Computed values

Ba5In5O12 (P-1) / r2SCAN / formation enthalpy -2.22 eV/atom
YPtGe (Pnma) / r2SCAN / shear modulus of elasticity 61 GPa / Young's modulus 158 GPa
NaI3O8 (P-4) / r2SCAN / compression modulus 19 GPa
silver hexafluorotantalate (AgTaF6) (Fm-3m) / G0W0 from r2SCAN / calculated G0W0 band gap 7.53 eV
BaSb2B2O7 (R32), (0001)-oriented surface / r2SCAN+rVV10 (remark: may be polar) / surface energy 1.73 J m-2
BaFe4O7 (P6_3/m) / r2SCAN / calculated smallest valence-to-conduction band separation at the same k-point 1.44 eV
ZrSbSe (Pnma) / r2SCAN / formation enthalpy -0.92 eV/atom
NaSrZrSbO6 (F-43m) / the study of doping limits (r2SCAN, against HSE06's band edges) / p-type Fermi-level pinning energy above the valence-band maximum 2.47 eV